RbBa3As2H [Imm2] by HSE => theoretical direct band gap 1.13 eV